Simulation summary

With r2SCAN+U, we obtain for FeMnO24P6Sb2V (space group P1, triclinic) an E_form of -2.23 eV atom⁻¹.